- Zr3P (zirconium phosphide) [#62], (110)-oriented surface: PBEsol E_vac − E_F 3.83 eV
- HoCoNi2B2 [Cmmm], (131) surface, no spin: LDA E_vac − E_F 4.39 eV
- Ti3P (titanium phosphide) [#62], (201)-oriented surface: PBEsol E_vac − E_F 3.90 eV
- CoNi [Pmma], (100) surface: PBEsol E_vac − E_F 5.21 eV
- Rh-In-Sn compound Rh3InSn [#166], (10-11)-oriented surface: r2SCAN E_vac − E_F 4.54 eV
- ZrTi2W2AlC4 (10-16) [#194]: r2SCAN E_vac − E_F 4.60 eV
- Hf3P (hafnium phosphide) [#82], (150)-oriented surface: r2SCAN E_vac − E_F 3.52 eV
- Pa-Ni-Os-Be compound PaNi2OsBe2 [#65], (131)-oriented surface, non-spin-polarized: r2SCAN E_vac − E_F 4.26 eV
- Ta3Re2CoSi2B (10-10) [#189]: r2SCAN E_vac − E_F 4.55 eV
- delta-tantalum(III) nitride (100): r2SCAN E_vac − E_F 2.85 eV [experimental value: TaN (phase not stated): work function = 4.3 eV (film, approximate, gate metal)]
- Sc3P (scandium phosphide) [#63], (041)-oriented surface: PBEsol E_vac − E_F 3.35 eV
- Mn-Ga compound Mn2Ga5 [#127], (110)-oriented surface: r2SCAN E_vac − E_F 4.41 eV
- Zr2W3Si [P4332], (210) surface: r2SCAN E_vac − E_F 4.00 eV